Simulation summary

Q: What does r2SCAN give for Bi2 Cl1 O4 Pr1 (P4/mmm, #123)?
A: The effective mass of electrons in the (001) plane is 0.25 m0 and the electron effective mass along the c axis is 0.54 m0.